formula & system & functional & remark & X-ray absorption cross-section σ at O K-edge peak 1 of 2 [Mb] & peak absorption cross section at the oxygen K edge (2nd peak out of 2) [Mb] \\
\hline
a-InGaZnO4 (cooling rate 270 K/ps) & O atom (of a hydroxyl; neighbours Zn at 2.00 Å (which has 4 O), In at 2.16 Å (5 O), In at 2.60 Å (6 O); H at 0.977 Å; 0.98 Å from the defect) at interstitial H (charge +1; as a hydroxyl; nearest metals Zn at 2.3 Å, In at 2.5 Å, Zn at 2.8 Å, In at 2.9 Å and Zn at 3.1 Å), broadening width 1 eV, energies corrected to reproduce the experimental peak in ZnO & r²SCAN with half a core hole & not checked against measurements; a learned potential made the glass & 1.00 & 1.13 \\